Formula; Symmetry; Case; Theory; Remark; Result
cubic copper; Fm-3m, no. 225; random substitution of copper by aluminum, concentration of 2.9 per 100 host sites, no thermal vibrations, isotropic average; LDA + Kubo-Greenwood on PBEsol geometries; not checked against measurements; "residual (zero-temperature) resistivity 2.7 micro-ohm cm; ratio of residual resistivity ρ0 to defect content 0.94 μΩ cm per % of sites"
Mg-doped polar orthorhombic (Pca2_1) Hf0.5Zr0.5O2 with Mg on 3.12% of cation sites, compensating vacancies on 1.56% and uncompensated vacancies on 3.12% of the O sites; -; fully relaxed, single Zr16Hf15MgO61 SQS; r2SCAN+rVV10; -; "mean Bader net atomic charge on magnesium 1.77 e; mean Bader net atomic charge on hafnium 2.66 e; mean Bader net atomic charge on zirconium 2.60 e; mean Bader net atomic charge on oxygen -1.36 e"
orthorhombic BaPd intermetallic; Cmcm, no. 63; r2SCAN-optimized geometry with lattice parameters a < c < b; LAK; -; ⟨vF⟩ 5.08 ×10⁵ m/s
TiCpCl adsorbed on Si-terminated C54-TiSi2(111) precovered with 8.8 Si per nm²; -; 1.36 nm² cell; r2SCAN+rVV10//rev-vdW-DF2; the same calculation in rev-vdW-DF2 missed its lab check on clean surfaces; "ΔE_form (ref. Ti(s), CH4(g), HCl(g), H2(g)) 2.62 eV; E_ads − E_ads(clean surface), positive if weaker -0.16 eV"